Calculated properties

## an O vacancy with added S near the interface of amorphous HfO2 on amorphous InGa3Zn2O8, 0.2 Å into the amorphous HfO2 from interface 1
TASK results
remark: one site in one model; a metastable level in HSE06; includes a wider rearrangement of the stack; its depth differs with its charge; the same calculation in HSE06 missed its lab check
transition level above valence band of amorphous InGa3Zn2O8 (+3/+2): 1.01 eV

## O-deficient site (V_O) with added N close to the a-Al2O3/a-InGa3Zn2O8 interface, within non-crystalline InGa3Zn2O8, 0.3 Å from interface no. 1
TASK results
remark: one site in one model; the glass itself may hold the carrier; includes a wider rearrangement of the stack; the same calculation in HSE06 missed its lab check
transition level above valence band of amorphous InGa3Zn2O8 (+2/0): 0.90 eV